DFT results

Within MACE-MPA-0 (machine-learned potential), ordered Cd$_{0.5}$Zn$_{0.5}$Al$_2$O$_4$ (No. 216) is found to have a G$_{VRH}$ of 75.27 GPa, a VRH Young's modulus of 197.5 GPa, an elastic modulus C$_{11}$ of 231.1 GPa, an elastic modulus C$_{12}$ of 146.6 GPa and an elastic modulus C$_{44}$ of 110.8 GPa.
InBPAs (P3m1) was studied in PET-MAD-S 1.6 (machine-learned potential), where its G$_{VRH}$ equals 47.97 GPa, its VRH Young's modulus equals 120.6 GPa, its elastic modulus C$_{11}$ equals 136.4 GPa, its elastic modulus C$_{12}$ equals 46.95 GPa, its elastic modulus C$_{13}$ equals 41.34 GPa and its elastic modulus C$_{33}$ equals 231.0 GPa.
Within DFT-LDA, Cd$_3$SeTe$_2$ (No. 44) is found to have a G$_{VRH}$ of 15.61 GPa, a VRH Young's modulus of 42.28 GPa, a Hill-averaged Poisson ratio of 0.354, an aggregate compressional wave velocity V$_P$ of 3.423 km/s and a polycrystalline transverse sound velocity of 1.625 km/s.
Within PET-OMAD-S (machine-learned potential), In$_3$Al$_2$N$_4$Sb (No. 8) is found to have a G$_{VRH}$ of 48.47 GPa, a VRH Young's modulus of 127.3 GPa, a Hill-averaged Poisson ratio of 0.314, an aggregate compressional wave velocity V$_P$ of 5.469 km/s, a polycrystalline transverse sound velocity of 2.850 km/s and a Θ$_D$ (elastic) of 376.5 K.